With rev-vdW-DF2, we obtain for NMe3 adsorbed on bare Ru(0001) (not dissociated, surface concentration 0.99E14 cm-2) a shortest N-Ru bond length between adsorbate and surface of 2.31 Å.

With optB88-vdW on rev-vdW-DF2 geometries, we obtain for an ordered monolayer of the carboxylic acid C13H23F3O2 (R-COOH → RCOO* + ½ H2, R = 12,12,12-trifluorododecyl) on (111) face of bare copper (packing density 3.64 molecules/nm², 1 per supercell) (remark: this kind of calculation missed its lab check; such changes were mostly too negative; noisy by about 0.05 eV) a Φ_coated − Φ_uncoated of -0.14 eV.

With r2SCAN+rVV10, we obtain for the etch step (*O)2SiF2 + CH3F(g) → (*O)SiF3 + *OCH3 (CH3F breaking the Si-O back bond) on amorphous SiO2 surface with 4.1 fluorine atoms per square nanometer (reacting Si: initial d(Si-F) = 1.56, 1.58 Å, d(Si-O) = 1.60, 1.61 Å, 1.61 Å bond broken, 1.45 nm² supercell) (remark: not checked against measurements; one patch of a glass that a learned potential made; one site of one small amorphous model; the surface is metastable, as it has a lower form) a binding energy of the reactant to the surface (negative if bound) of -0.35 eV and an E_rxn (product minus isolated reactants) of -0.32 eV.

With r2SCAN, we obtain for an O atom (bonded to 1 In, 1 Ga and 1 Zn; 2.75 Å from the defect) at interstitial H (charge -1; as H on metal; nearest metals Zn at 1.7 Å, In at 1.8 Å, In at 2.8 Å, Ga at 3.3 Å and Zn at 3.5 Å) in a-InGaZnO4 (cooling rate 3 K/ps) (remark: not checked against measurements; a learned potential made the glass; usually not the lowest form at this charge; without the cell's charged background, about 0.2 eV higher per unit of positive charge; with the core hole its sign may differ) an initial-state ΔBE(O 1s) vs. the O mean in the defect-free film of -0.30 eV and an initial-state oxygen 1s core-electron binding energy minus that of the same atom without the defect of -0.07 eV.

Calculations on an In atom (bonded to 6 O; to 5 O without the defect; 3.98 Å from the defect) at interstitial H (charge -1; as H on metal; nearest metals In at 1.9 Å, In at 1.9 Å, In at 2.1 Å, In at 3.0 Å and In at 3.2 Å) in non-crystalline In-Zn oxide of metal composition In:Zn = 5:1 with HSE06 on r2SCAN geometries (remark: such values missed their lab check, which had only other elements; a learned potential made the glass; usually not the lowest form at this charge) yield a ¹¹⁵In C_Q of 254 MHz.

With PBEsol on rescaled r2SCAN geometries, we obtain for N trapped at a vacancy of Rh in RhSi [Pnma] (N coordinated by 3 Si and 1 Rh, vacancy formation energy included, N referenced to N2 gas and removed Rh to elemental Rh) (remark: not checked against measurements) a solution energy E_sol excluding zero-point energy of 2.76 eV and a solution energy including r2SCAN zero-point energy of 2.79 eV.

With scalar-relativistic CCSD(T), we obtain for an isolated neutral Al–Pd atom pair (lowest-lying state found, measured from the free-atom dissociation limit) (remark: not checked against measurements) a V(r = 0.2 Å) of 10788.8 eV, a V(r = 0.25 Å) of 6615.3 eV, a V(r = 0.3 Å) of 4348.8 eV, a V(r = 0.35 Å) of 3030.0 eV, a V(r = 0.4 Å) of 2163.7 eV and a V(r = 0.45 Å) of 1551.5 eV.

With optB88-vdW//r2SCAN+rVV10, we obtain for the reaction MoOF4 → MoOF3* + F* on amorphous WO3 with 4.1 OH per nm² (a model of tungsten's native oxide) (1.46 nm² cell) (remark: r2SCAN+rVV10 missed its lab check on barriers; one patch of a glass that a learned potential made; other bonds change too) a reaction barrier from the adsorbed state of 0.43 eV and a TS energy relative to separated reactants of -0.56 eV.